{"formula": "amorphous InGaZnO₄ with a low mass density of 5.53 g cm⁻³", "case": "O atom (bonded to 1 In and 2 Ga at 1.84 to 2.50 Å), quenched sample no. 6, free of defects", "xc": "HSE06 on r2SCAN geometries", "remark": "such values missed their lab check; a learned potential made the glass; the sign means little, as η is near 1", "C_Q(¹⁷O) [MHz]": -5.14}